{"compound": "BiTeSe", "space_group": "C2/m, #12", "method": "r2SCAN and r2SCAN+rVV10", "static relative permittivity": 52.1}
{"compound": "Mg₂LaH₇", "space_group": "P4₁2₁2, #92", "method": "r2SCAN meta-GGA", "static relative permittivity": 16.9}
{"compound": "K2ZrSi3O9", "space_group": "P63/m", "method": "r2SCAN meta-GGA", "static relative permittivity": 9.0}
{"compound": "Mg₂BaSb₂", "space_group": "P3̄m1, #164", "method": "r2SCAN and r2SCAN+rVV10", "static relative permittivity": 14.3}
{"compound": "BiGaO3", "space_group": "Cm", "method": "r2SCAN meta-GGA", "static relative permittivity": 35.8}
{"compound": "VGaCa₂O₆", "space_group": "P2₁/c, #14", "method": "r2SCAN meta-GGA", "static relative permittivity": 61.9}
{"compound": "HfP2S6", "space_group": "R3", "method": "r2SCAN and r2SCAN+rVV10", "static relative permittivity": 8.9}
{"compound": "PbSb2O6-type SrSb2O6", "space_group": "P-31m", "method": "r2SCAN meta-GGA", "static relative permittivity": 8.7}
{"compound": "CsMo₂O₁₃P₃", "space_group": "P2/c, #13", "method": "r2SCAN+U and HSE06", "static relative permittivity": 10.2}
{"compound": "ZrPN3", "space_group": "C2/c", "method": "r2SCAN meta-GGA", "static relative permittivity": 20.5}
{"compound": "Ti₃Mn₂O₈", "space_group": "C2/m, #12", "method": "r2SCAN+U and HSE06", "static relative permittivity": 33.5}
{"compound": "In3(PO4)2", "space_group": "I-43d", "method": "r2SCAN meta-GGA", "static relative permittivity": 23.6}
{"compound": "BiN2F3", "space_group": "P21/m", "method": "r2SCAN and r2SCAN+rVV10", "static relative permittivity": 9.2}
{"compound": "ScLa₃O₆", "space_group": "Cmc2₁, #36", "method": "r2SCAN meta-GGA", "static relative permittivity": 17.8}
{"compound": "Ho₂Se₃", "space_group": "Fddd, #70", "method": "r2SCAN and r2SCAN+rVV10", "static relative permittivity": 15.5}
{"compound": "CuNiV4O12", "space_group": "C2", "method": "r2SCAN+U and HSE06", "static relative permittivity": 9.2}